Q: What does r2SCAN meta-GGA give for the H_i defect in Al4Si [I4/m] (remark: in a cell of 10 atoms)?
A: The binding energy Eb of one inserted H atom is -0.80 eV and the effective volume of one added hydrogen atom is 5.9 Å³.

Task: estimate the r2SCAN meta-GGA result for the H_i defect in WScN3 [R3c] (remark: may include the filling of a band).
Answer: binding energy Eb of one inserted H atom -0.31 eV

Task: estimate the DFT (PBEsol) result for the H_i defect in C40 NbSi2.
Answer: binding energy Eb of one inserted H atom -0.58 eV, effective volume of one added hydrogen atom 2.4 Å³ and Δμ_tot of the cell upon incorporation of a single H atom 0.00 μB

Q: What does r2SCAN meta-GGA give for interstitial H in Ti2S [Pnnm]?
A: The binding energy Eb of one inserted H atom is 0.67 eV, the effective volume of one added hydrogen atom is 1.2 Å³ and the Δμ_tot of the cell upon incorporation of a single H atom is 0.00 μB.

Task: estimate the r2SCAN meta-GGA result for the H_i defect in Zn3Ba2Si [Fmmm] (remark: in a cell of 12 atoms).
Answer: binding energy Eb of one inserted H atom 0.37 eV and effective volume of one added hydrogen atom 2.6 Å³

Q: What does r2SCAN+rVV10 give for the H_i defect in InY5Te4 [Immm]?
A: The binding energy Eb of one inserted H atom is 0.19 eV, the effective volume of one added hydrogen atom is 4.3 Å³ and the Δμ_tot of the cell upon incorporation of a single H atom is 0.00 μB.

Task: estimate the r2SCAN meta-GGA result for the H_i defect in MnLi2N2 [P-3m1].
Answer: binding energy Eb of one inserted H atom -1.09 eV, effective volume of one added hydrogen atom 7.6 Å³ and Δμ_tot of the cell upon incorporation of a single H atom 1 μB

Q: What does r2SCAN meta-GGA give for the H_i defect in Ti4ZnN3 [P63/mmc]?
A: The binding energy Eb of one inserted H atom is 0.40 eV, the effective volume of one added hydrogen atom is -0.8 Å³ and the Δμ_tot of the cell upon incorporation of a single H atom is 0.00 μB.

Q: What does r2SCAN meta-GGA give for the H_i defect in In8NiLi2 [P4/mmm]?
A: The binding energy Eb of one inserted H atom is -0.59 eV, the effective volume of one added hydrogen atom is 5.7 Å³ and the Δμ_tot of the cell upon incorporation of a single H atom is 0.00 μB.

Task: estimate the r2SCAN meta-GGA result for interstitial H in A15 Nb3Si [Pm-3n].
Answer: binding energy Eb of one inserted H atom 0.24 eV, effective volume of one added hydrogen atom 3.3 Å³ and Δμ_tot of the cell upon incorporation of a single H atom 0.00 μB

Task: estimate the r2SCAN meta-GGA result for the H_i defect in Au12Pd5Ba2 [R-3m].
Answer: binding energy Eb of one inserted H atom -0.06 eV, effective volume of one added hydrogen atom 3.8 Å³ and Δμ_tot of the cell upon incorporation of a single H atom 0.00 μB

Task: estimate the r2SCAN meta-GGA result for interstitial H in Ni20Zn3B6 [Fm-3m].
Answer: binding energy Eb of one inserted H atom -0.14 eV, effective volume of one added hydrogen atom 2.4 Å³ and Δμ_tot of the cell upon incorporation of a single H atom 0.00 μB

Q: What does rev-vdW-DF2 give for the H_i defect in monoclinic Ga2Se3 (remark: in a cell of 10 atoms, may include the filling of a band)?
A: The binding energy Eb of one inserted H atom is -1.08 eV.

Q: What does r2SCAN meta-GGA give for the H_i defect in ordered Ge0.25Si0.75 [P-4m2]?
A: The binding energy Eb of one inserted H atom is -1.61 eV, the effective volume of one added hydrogen atom is 7.8 Å³ and the Δμ_tot of the cell upon incorporation of a single H atom is 0.00 μB.

Task: estimate the r2SCAN meta-GGA result for interstitial H in Si19Te8 [R3c] (remark: may include the filling of a band).
Answer: binding energy Eb of one inserted H atom -1.19 eV

Q: What does r2SCAN meta-GGA give for the H_i defect in IrNbGe [Pnma]?
A: The binding energy Eb of one inserted H atom is -0.50 eV, the effective volume of one added hydrogen atom is 2.2 Å³ and the Δμ_tot of the cell upon incorporation of a single H atom is 0.00 μB.

Task: estimate the r2SCAN meta-GGA result for the H_i defect in Mg15Th [P-6m2].
Answer: binding energy Eb of one inserted H atom 0.35 eV, effective volume of one added hydrogen atom 3.0 Å³ and Δμ_tot of the cell upon incorporation of a single H atom 0.00 μB

Task: estimate the r2SCAN meta-GGA result for interstitial H in Cu8Si [I4/mmm].
Answer: binding energy Eb of one inserted H atom -0.51 eV, effective volume of one added hydrogen atom 2.8 Å³ and Δμ_tot of the cell upon incorporation of a single H atom 0.00 μB

Q: What does r2SCAN meta-GGA give for the H_i defect in W3Ta [Fm-3m]?
A: The binding energy Eb of one inserted H atom is -0.36 eV, the effective volume of one added hydrogen atom is 3.1 Å³ and the Δμ_tot of the cell upon incorporation of a single H atom is 0.00 μB.

Task: estimate the r2SCAN meta-GGA result for interstitial H in SrMg4Pd [Pmma].
Answer: binding energy Eb of one inserted H atom 0.47 eV, effective volume of one added hydrogen atom 0.8 Å³ and Δμ_tot of the cell upon incorporation of a single H atom 0.00 μB

Task: estimate the r2SCAN meta-GGA result for the H_i defect in Au5Pd7 [C2/m].
Answer: binding energy Eb of one inserted H atom 0.21 eV, effective volume of one added hydrogen atom 3.6 Å³ and Δμ_tot of the cell upon incorporation of a single H atom 0.00 μB

Task: estimate the r2SCAN meta-GGA result for the H_i defect in ZrHf5N5 [C2/m].
Answer: binding energy Eb of one inserted H atom 0.32 eV, effective volume of one added hydrogen atom -0.1 Å³ and Δμ_tot of the cell upon incorporation of a single H atom 0.00 μB

Task: estimate the r2SCAN meta-GGA result for the H_i defect in Pd3Te2 [Cmcm].
Answer: binding energy Eb of one inserted H atom -0.34 eV, effective volume of one added hydrogen atom 6.4 Å³ and Δμ_tot of the cell upon incorporation of a single H atom 0.00 μB

Task: estimate the r2SCAN meta-GGA result for the H_i defect in Ga5Gd3O12 garnet (remark: may include the filling of a band).
Answer: binding energy Eb of one inserted H atom -2.39 eV